Calculated properties

* Ti₃Ir₂Ge₃ in P6̄2m, neutral Ti on the Ir site (Ti_Ir), 24-atom cell: DFT (LDA) (remark: doubtful: the average over energy may be far from the value at the Fermi level itself, and can even change the other way) density of states within about 0.4 eV of the Fermi level 0.717 states/eV per atom
* V₃Ru in Fm3̄m: DFT-PBEsol density of states within about 0.4 eV of the Fermi level 0.667 states/eV per atom